First-principles data

A15 Mo₃Ge was studied in rMS-RPBEl, where its density of states within about 0.4 eV of the Fermi energy equals 0.497 states/eV per atom.